We ran OFR2 on a neutral copper interstitial in La₃O₃S (space group R-3, no. 148) (28-site supercell, all Δμ = 0 relative to the elemental phases) (remark: doubtful: it includes the strain energy of another functional's geometry) and found that its defect formation enthalpy ΔHf is 0.58 eV.